| Crystal | Symmetry | Case | Method | Remark | ΔE_f [eV per atom] | experiment |
|---|---|---|---|---|---|---|
| YAlC (yttrium aluminum carbide) | #63 | - | PET-MAD-S 1.6 (machine-learned potential) | - | -0.6 | - |
| KS | P63/mmc | started as NiAs type | PET-OMAD-S (machine-learned potential) | - | -0.4 | K2S2 (P-62m): formation enthalpy -432.2 kJ/mol (298 K) |
| intermetallic HfPdCu | #107 | - | PBEsol | - | -0.5 | - |
| intermetallic ZrIr2Au | #123 | - | LAK | - | -0.6 | - |
| Al2CoNi2MnTi2 | #115 | - | RPA@r²SCAN | doubtful: it includes the strain energy of another functional's geometry | -0.5 | - |
| MgSb4Te7 | P-3m1 | - | HSE06 | doubtful: it includes the strain energy of another functional's geometry | -0.3 | - |
| SrAuAg | C2/m | - | OFR2 | doubtful: it includes the strain energy of another functional's geometry | -0.5 | - |
| Pt2SnS2Se4 | #156 | - | HSE06 | doubtful: it includes the strain energy of another functional's geometry | -0.4 | - |
| PdPbF6 (palladium lead fluoride) | #166 | - | HSE06 | - | -1.8 | - |
| MoReTe4 (molybdenum rhenium telluride) | #11 | - | r²SCAN+D3(BJ) | - | -0.1 | - |
| Ga5AlN5As | #187 | - | LDA | doubtful: it includes the strain energy of another functional's geometry | 0.0 | - |
| AlFe3SiGe | #129 | - | PBEsol | - | -0.4 | - |
| CdSn4Se5 (cadmium tin selenide) | #139 | - | LDA | - | -0.5 | - |
| Sc2TiN3 (scandium titanium nitride) | #164 | - | PBEsol | - | -2.0 | - |
| intermetallic HfFeCoIn | #216 | - | PBEsol | - | -0.2 | - |
| Ca3MgGe6 (calcium magnesium germanide) | #6 | - | PBEsol | - | -0.3 | - |